Calculated properties

[ωB97X-D3(BJ)] gaseous CH2(SiCl3)2⁻, doublet, anion of: bis(trichlorosilyl)methane: least positive Hirshfeld charge on one Cl atom = -0.32 e, most positive Hirshfeld charge on one Cl atom = -0.10 e, least positive Hirshfeld charge on one Si atom = 0.16 e, most positive Hirshfeld charge on one Si atom = 0.34 e, Hirshfeld charge on the CH2 group = -0.24 e, lowest Hirshfeld spin population on one Cl atom = 0.00